First-principles data

AgPdAl3 (P3m1); TM (remark: doubtful: it includes the strain energy of another functional's geometry); energy of mixing from Ag2Al3 and Pd2Al3 in the P-3m1 structure -39.82 meV/atom